## zinc-blende SiGe (F-43m), vacancy of Si, an ordered alloy, net spin 2 μB at charge -2 and 1 μB at charge -3
HSE06 + one-dimensional multiphonon theory results
remark: the spin is unsure; such values missed their lab check badly, and real capture can be far faster
electron capture cross-section σn at room temperature via direct multiphonon emission, defect charge q = -2 before capture: 1.2e-18 cm²
electron capture cross-section σn at 150 K via direct multiphonon emission, defect charge q = -2 before capture: 1.4e-19 cm²
electron capture cross-section σn at 450 K via direct multiphonon emission, defect charge q = -2 before capture: 2.8e-18 cm²
Cn (300 K, direct multiphonon capture, defect charge q = -2 before capture): 2.5e-11 cm³/s
Ea of the electron capture cross section around 300 K, defect initially in charge state -2: 0.06 eV

## 4H-SiC (P63mc, no. 186), F-F pair (F_{C}–F_{i}), 4H polytype, charge +1, spin 1/2, on the quasi-cubic site of C, about C1 symmetry, nucleus: F with 2 Si at 1.76 to 1.82 Å, part of the defect, 1.82 Å from the atom with the most spin
hybrid DFT (HSE06) results
remark: probably depends on the cell's size; in a test radical the isotropic part was over 25% off the all-electron value
Fermi contact hyperfine constant for ¹⁹F: 788 MHz
¹⁹F dipolar hyperfine coupling T (A∥ = A_iso + 2T): 7.18 MHz

## pristine Ru(0001) against a methylated amorphous SiO2 model of SiOCH bearing 2.8 Si-CH3 and 1.4 OH groups per nm², initial uptake of (2,4-dimethylpentadienyl)(ethylcyclopentadienyl)ruthenium after the inhibitor butanal (100 Pa; a layer with a one-molecule gap in each cell wherever it stays), precursor supplied at 10 Pa
transition-state theory on r²SCAN+rVV10 (no better than guessing on published processes) results
remark: this method missed its lab check on sticking probabilities; first steps on ideal surfaces, not a film's selectivity; one patch of a glass that a learned potential made; the limits are for a further step that takes 1 s or no time; the slab may have a lower form; this approach missed its lab check on selectivity; uptake on Ru(0001) may be too high; uptake on SiOCH may be too low
lower bound on the uptake rate on Ru(0001) relative to that on SiOCH at 150 °C, as log10: 10.0
upper limit of log10(R_Ru(0001)/R_SiOCH) for uptake at 150 °C: 11.5

## bixbyite In2O3, S dopant on an O site (S_{O}), spin state with total moment 0 μB for defect charge +4 and 1 μB for defect charge +3, metastable form of the defect at charge +4
hybrid DFT (HSE06) results
remark: the same atoms are lower as another defect; one charge is never the lowest (negative U); one vibration describes it poorly; such values missed their lab check
effective phonon energy at charge +4, +4/+3 configuration coordinate: 44 meV
effective phonon energy at charge +3, +4/+3 configuration coordinate: 25 meV